Within rev-vdW-DF2, the band of the O-H stretch of OH bonded to Zr (the 3rd highest in wavenumber of 3 such; one mode per cell) at the reacting site before the step Zr-O-H* + Hf(NMe2)4 → Zr-O-Hf(NMe2)3* + HNMe2 (earlier: ZrCl4 binds at O-H and loses Cl as HCl, then H2O replaces the grafted group's Cl with OH, releasing HCl (three times)) on α-cristobalite SiO2(101) surface with 4.9 single silanol groups per nm² (lateral cell size 1.6 nm²) (remark: not checked against measurements) is found to have a per-cell infrared absorption intensity for light polarized normal to the surface of 17 km/mol.